Within HSE06, tin replacing hafnium paired with nitrogen replacing oxygen in monoclinic hafnium dioxide [P2_1/c] (charge 0, spin 1/2, on the O site with 3 Hf at a mean 2.08 Å, about C1 symmetry, nucleus: O with 4 Hf at 2.14 to 2.25 Å, 3.0 Å from the atom with the most spin) (remark: this charge is never the stable one) is found to have an atomic p spin population ρp (PAW sphere) of 0.009 electrons.